Calculated properties

vdW-DF-cx run on orthorhombic BaNi2Cu3 (Cmcm, no. 63) finished: density of states within about 0.4 eV of the Fermi level = 0.767 states/eV per atom
SCAN+rVV10 run on Zr4NbC5 (I4/mmm), W substituting for Zr (site 2 of 2), 25% W finished: density of states within about 0.4 eV of the Fermi level = 0.306 states/eV per atom
PBEsol run on TaNb2W4Mo (Pmmm), V substituting for Nb, 1 in 8 finished: density of states within about 0.4 eV of the Fermi level = 0.533 states/eV per atom
HSEsol run on cubic Nb3Ni (Pm-3n, no. 223) finished: density of states within about 0.4 eV of the Fermi level = 0.832 states/eV per atom